crystal, symmetry, case, method, result
(111) A15 Mo3Al surface, Pm-3n, "3 Mo termination above Al and, on the other side, Al termination above 3 Mo", r²SCAN, mean specific surface energy 3.32 J m⁻²; mean tensile surface stress τ (in-plane average) 2.3 N/m
CdSnSbP, Cc, "(110) surface, ending in Cd over P and, on the other side, ending in Sb over Cd, Sb and Sn", r²SCAN+rVV10, mean specific surface energy 0.66 J m⁻²; mean tensile surface stress τ (in-plane average) 1.2 N/m
(110) Ca2Si5N8 surface, Cc, "SiN (out of SiN2) termination above N and, on the other side, N (out of SiN2) termination above Si", r²SCAN, mean specific surface energy 1.83 J m⁻²; filled surface-state level above E_v 0.29 eV; unoccupied surface-state position below the conduction band edge 0.88 eV; mean tensile surface stress τ (in-plane average) 0.1 N/m
(10-10) Mn2Ge surface, P63/mmc, "a half-occupied layer of MnGe termination above 2 Mn and, on the other side, a half-occupied layer of MnGe termination above MnGe and 2 Mn", r²SCAN, mean specific surface energy 1.21 J m⁻²; mean tensile surface stress τ (in-plane average) 1.5 N/m
(100) cubic perovskite SrCrO3 surface, Pm-3m, "SrO termination above CrO2 and, on the other side, CrO2 termination above SrO", r²SCAN, mean specific surface energy 0.93 J m⁻²; mean tensile surface stress τ (in-plane average) 0.3 N/m
In3AsS3, Cm, "(20-1) surface, ending in S over In and, on the other side, ending in In over As", r²SCAN+rVV10, mean specific surface energy 0.61 J m⁻²; mean tensile surface stress τ (in-plane average) 0.5 N/m
(110) Ba4Si23 surface, Pm-3n, "2 Si termination above 2 Si and Si and, on the other side, BaSi termination above Si", r²SCAN, mean specific surface energy 0.53 J m⁻²; mean tensile surface stress τ (in-plane average) 1.3 N/m
(0001) SmAu3Al7 surface, R-3c, "Sm termination above 3 Al and, on the other side, 3 Al termination above Au3Al", r²SCAN, mean specific surface energy 1.64 J m⁻²; mean tensile surface stress τ (in-plane average) 1.3 N/m
(100) orthorhombic Np surface, -, Np termination above Np, r²SCAN, mean specific surface energy 2.53 J m⁻²; mean tensile surface stress τ (in-plane average) 3.4 N/m
(001) Mg2SnSiAs4 surface, I-4, a half-occupied layer of MgSn termination above 2 As, r²SCAN+rVV10, mean specific surface energy 0.95 J m⁻²; filled surface-state level above E_v 0.39 eV; unoccupied surface-state position below the conduction band edge 0.27 eV; mean tensile surface stress τ (in-plane average) 1.1 N/m
Sb16Se3, R-3m, "(0001) surface, ending in Sb over Sb, Sb, Sb and Sb and, on the other side, ending in Se over Sb", r²SCAN+rVV10, mean specific surface energy 0.24 J m⁻²; mean tensile surface stress τ (in-plane average) 0.8 N/m
(0001) Ti4SiN3 surface, P63/mmc, "Ti termination above N and, on the other side, Si termination above Ti", r²SCAN, mean specific surface energy 2.87 J m⁻²; mean tensile surface stress τ (in-plane average) 2.2 N/m